formula	space group	case	theory	remark	result
zinc-blende InP	F-43m	Be on In's site next to O on P's site, charge 0, atom: O with 3 In at 2.18 Å, part of the defect	r²SCAN ΔSCF	such values missed their lab check; one k-point can split like atoms by about 0.3 eV	O 1s core-level shift with respect to O_P in the +1 charge state -0.78 eV; initial-state contribution to the O 1s core-level shift relative to substitutional O on the P site in charge state +1 -1.12 eV; final-state relaxation contribution to the O 1s BE shift (reference: O on the P sublattice at charge +1) 0.34 eV
polar Pca2₁ ZrO$_{2}$ containing Sr on 6.25% of cation sites together with compensating O-site vacancies on 3.12% of O sites	-	(001) film, 0% biaxial strain, Zr$_{30}$Sr$_{2}$O$_{62}$ SQS cell, homogeneous polarization switching via Pbcm with O crossing the cation planes	r²SCAN+rVV10	this method missed its lab check; real films switch at far lower fields	intrinsic E$_{c}$ from the steepest slope of the path (forward) 15.2 MV/cm; backward intrinsic coercive field (maximum-slope estimate from the switching path) 15.3 MV/cm
surface-fluorinated ($\bar{1}$11)-oriented monoclinic HfO$_{2}$ (fluorine areal density 18.3 nm⁻²)	-	surface F atom (bonded to 3 Hf; 3.6 Å below the adsorbate-free surface's top heavy atom; one of 2 alike) beside intact adsorbed NMe3, areal coverage of 0.76 per square nanometer	r²SCAN ΔSCF on r²SCAN+rVV10 geometries	its lab check passed, but had no case like this; the surface is metastable, as it has a lower form; a bond of the surface opens	F 1s binding energy (referenced to the vacuum level of the adsorbate-free surface, calibrated to one measured line) 692.84 eV
A-lanthanum oxide	-	hafnium-hafnium pair (Hf$_\text{La}$–Hf$_\text{La}$), charge -1, spin 1/2, about C1 symmetry, nucleus: La with 7 O at 2.31 to 2.79 Å, 3.84 Å from the atom with the most spin	r²SCAN on HSE06 geometries	this charge is never the stable one; the cell is far too small for this state	local spin population from Voronoi analysis 0.006 electrons
zinc-blende GaSb	F-43m	Be on Ga's site next to interstitial H, charge 0, C3v symmetry, atom: the defect's H, with 1 Be and 1 Sb as neighbours	r2SCAN	nearly free or unstable along this axis, and far from harmonic	on-site force constant along the intermediate principal axis (all other atoms fixed) 0.22 eV/Å²; on-site force constant along the softest direction (all other atoms fixed) 0.21 eV/Å²
a-In-Ga-O (cation ratio In:Ga = 1:1)	-	In atom (bonded to 5 O; 3.27 Å from the defect) at interstitial H (charge -1; as H on metal; nearest metals Ga at 1.7 Å, Ga at 2.0 Å, In at 3.1 Å, In at 3.1 Å and In at 3.3 Å)	HSE06 on r²SCAN geometries	such values missed their lab check, which had only other elements; a learned potential made the glass; usually not the lowest form at this charge	¹¹⁵In NMR quadrupolar coupling parameter C_Q 137 MHz
4H-silicon carbide	-	fluorine-beryllium pair (F$_\text{C}$–Be$_\text{Si}$), 4H host, defect charge +1, C site (C–Si 4 × 1.89 Å) and Si site (Si–C 4 × 1.89–1.90 Å)	r2SCAN	-	average Bader charge of 2 Si atoms 3.5 Å from the defect center 2.74 e; average Bader charge of 2 Si atoms 3.8 Å from the defect center 2.72 e; average Bader charge of 2 C atoms 3.9 Å from the defect center -2.73 e; q$_{Bader}$(C) for one atom 4.0 Å from the defect center -2.74 e
Ge(100)-p(2×2) (clean, buckled dimers)	-	N atom (bonded to 2 C and Ti; one of 2 alike) of intact adsorbed Ti(NMe2)4, areal coverage of 0.78 per square nanometer	PBEsol ΔSCF on r²SCAN+rVV10 geometries	its lab check passed, but had no case like this; less sure, as electrons probably drifted into a level that the hole pulls down	N 1s binding energy (referenced to the vacuum level of the adsorbate-free surface, calibrated to one measured line) 403.08 eV
(10$\bar{1}$0) face of AlN with one F adsorbed on each topmost Al site and one H on each topmost N site	-	etch step *Al + *NH2 + HBr(g) → *Al-Br + NH3(g) (HBr turning NH2 into NH3; once the site has reacted with 1 HBr), supercell cross-section 0.93 nm²	rev-vdW-DF2//r²SCAN+rVV10	not checked against measurements; a higher saddle may lie on the way; a lower path may exist; includes the relief of any strain from the step before; the reference surface relaxed to a lower form; the saddle covers only a later part of the step; the saddle covers only part of the step	transition-state energy relative to the adsorbed products 0.08 eV
wurtzite AlN with Mg and Hf substituting for 25% and 25% of all cations, respectively, and occupying entire [0001] cation columns	-	supercell of Al$_{24}$Mg$_{12}$Hf$_{12}$N$_{48}$, σ$_{ij}$ = 0 for all components	r2SCAN	-	longitudinal wave velocity along the c axis at constant electric displacement 6.93 km s⁻¹
Ba,Mo co-doped antipolar orthorhombic Pbca ZrO$_{2}$ with 6.25% Ba and 6.25% Mo on the cation sites	-	zero stress, one Zr$_{28}$Ba$_{2}$Mo$_{2}$O$_{64}$ special quasirandom structure (SQS)	r2SCAN	not checked against measurements	minimum pseudocubic lattice parameter 5.101 Å; intermediate pseudocubic lattice parameter 5.151 Å; largest pseudocubic lattice parameter 5.292 Å
amorphous In-Ga-Zn oxide (In:Ga:Zn = 2:1:3)	-	O atom (bonded to 1 In and 3 Zn; 3.53 Å from the defect) at interstitial H (charge +1; as a hydroxyl; nearest metals Zn at 2.2 Å, Zn at 2.4 Å, Zn at 2.4 Å, Zn at 2.5 Å and Zn at 3.2 Å)	HSE06 on r²SCAN geometries	such values missed their lab check; a learned potential made the glass; includes a lasting rearrangement of the glass	¹⁷O quadrupole coupling C_Q (eQV_zz/h) -1.57 MHz
silanol-terminated SiO$_{2}$(101) in the α-cristobalite structure, α$_{OH}$ = 4.9 OH/nm² (single silanols only)	-	reaction O-Sb(OEt)2* + Se(SiMe3)2 → O-Sb(OEt)(Se(SiMe3))* + SiMe3(OEt) (ligand swap with a co-reactant; following O-H* + Sb(OEt)3 → O-Sb(OEt)2* + EtOH; the grafted Sb is bonded to one O of the surface), periodic surface cell, 1.63 nm²	HSE06-D3(BJ)//r²SCAN+rVV10	not checked against measurements; includes a rearrangement after desorption	max(E$_{j}$ − E$_{i}$) over all states i and later states j of the reaction path, including the desorbed state 1.13 eV
IrAl(110)/Pca2_1-ZrO$_{2}$(001)/IrAl(110) heterostructure under short-circuit boundary conditions	-	8 cation planes thick, CsCl-type IrAl strained to fit the film, abrupt single-domain model, polarization counted from cubic fluorite, polarized from bottom to top, with one O moved from the film's outermost layer into the electrode at the top interface, one per 80 Å², neutral cell	RPBE on r²SCAN+rVV10 geometries	the same calculation in r2SCAN+rVV10 missed its lab check	energy change on moving that oxygen atom into the electrode 3.59 eV
β-gallium oxide	-	hydrogen-titanium pair (H$_\text{i}$–Ti$_\text{Ga}$), charge +1, spin 1/2, on the Ga site with 6 O at a mean 2.00 Å, about C1 symmetry, nucleus: Ga with 4 O at 1.83 to 1.87 Å, 3.42 Å from the atom with the most spin	r²SCAN on HSE06 geometries	the isotropic part lacks core polarization; in a test radical the isotropic part was over 25% off the all-electron value	A$_{iso}$(⁶⁹Ga) 27.5 MHz; axial hyperfine coupling constant b of ⁶⁹Ga (with A∥ = a + 2b) 0.91 MHz
rutile tin dioxide	-	tin vacancy (V$_\text{Sn}$), M$_{tot}$ = 1 μ_B at q = -1, M$_{tot}$ = 2 μ_B at q = -2, metastable state at q = -1	DD-r²SCAN	may be a broken-symmetry spin state; one charge is never the lowest (negative U); the carrier changes its orbital on the way; from an extrapolated curve; such barriers missed their lab check, and real ones can be far lower	E$_{b}$,n (classical, CC diagram, q = -1 before capture) 0.02 eV; classical activation energy for hole capture at charge -2, from the CC diagram 0.28 eV
amorphous mixed oxide of indium, gallium and zinc in the atomic proportions 1:4:1	-	O atom (bonded to 2 Ga and 2 Zn at 1.82 to 2.31 Å), defect-free, melt-quenched sample 3	HSE06 on r²SCAN geometries	such values missed their lab check; a learned potential made the glass; the sign means little, as η is near 1	¹⁷O quadrupole coupling C_Q (eQV_zz/h) -4.50 MHz
low-density a-InGaZnO$_{4}$ (ρ = 5.53 g/cm³)	-	O atom (bonded to 1 Ga and 2 Zn; to 1 Ga and 3 Zn without the defect; 2.89 Å from the defect) at interstitial H (charge +1; as a hydroxyl; nearest metals Ga at 2.3 Å, Zn at 2.3 Å, Zn at 2.7 Å, Ga at 2.8 Å and In at 3.0 Å)	r2SCAN	such values missed their lab check; a learned potential made the glass	¹⁷O quadrupole coupling C_Q (eQV_zz/h) 4.52 MHz; η$_{Q}$ 0.78
molybdenum phosphide (MoP)	P$\bar{6}$m2, No. 187	vacancy-mediated scandium diffusion, occupying the Mo lattice site, associated with a missing Mo atom	r2SCAN	a structure wasn't relaxed in its final electronic state	net Bader charge of the Sc atom in the transition state 1.52 e; transition-state scandium magnetic moment 0.02 μB; transition-state relaxation volume 10.8 Å3; shortest Sc–P separation in the transition-state geometry 2.53 Å; shortest Sc–Mo separation in the transition-state geometry 3.17 Å
interstitial hydrogen near the interface between amorphous HfO$_{2}$ and monolayer WS$_{2}$	-	host a-HfO$_{2}$, depth from interface 1: 6.0 Å, bonded neighbors: 1 O at q = +1, 2 Hf at q = -1	TASK	one site in one model; not converged with the cell's size; its depth differs with its charge; the same calculation in HSE06 missed its lab check	effective Hubbard correlation energy U of the defect at charge 0 -3.99 eV
AlCl3 adsorbed on Al/Sc-terminated Al3Sc(111) precovered with 8.6 Cl per nm²	-	1.16 nm² cell	rev-vdW-DF2	an adsorbed state may be short-lived	length of the Al–Cl bond in the adsorbed state 2.08 Å
the reaction SiHCl2* → SiCl2* + H* on Rh(100)	-	-	harmonic transition-state theory on optB88-vdW//rev-vdW-DF2	the same calculation in rev-vdW-DF2 missed its lab check on barriers; the saddle is mainly another motion than the bond's breaking	log10 of the forward rate constant in s⁻¹ at 200 °C 11.5; log10 of the forward rate constant in s⁻¹ at 300 °C 11.7; log10 of the forward rate constant in s⁻¹ at 400 °C 11.8; log10 of the reverse rate coefficient in s⁻¹ per surface site at 300 °C, for unit coverages of the reacting species 4.9
amorphous mixed oxide of indium, gallium and zinc in the atomic proportions 1:1:4	-	O atom (bonded to 1 In and 3 Zn; 2.68 Å from the defect) at an O vacancy with one H 3.6 Å away (charge -1; as H on metal; the missing O was bonded to 2 In and 2 Zn; the metals nearest to the vacant site are In at 1.8 Å, In at 2.1 Å, Zn at 2.3 Å, Zn at 2.4 Å and In at 3.5 Å)	LAK on r²SCAN geometries	such values missed their lab check; a learned potential made the glass; it may ionize in a larger cell; metals trap two of the electrons, and in HSE06 such forms are almost never as stable as charge +1	¹⁷O quadrupole coupling C_Q (eQV_zz/h) 1.68 MHz
α-quartz GeO2	P3121	interstitial Pt, in the lowest form on its migration path	PBEsol	a rival form or path lies close; not checked against measurements	relaxation volume in charge state 0 17.5 Å3